Q: What does LDA give for Ca2AlTaO6 (I4/m) (at 8 GPa)?
A: The V/N is 10 Å³ per atom.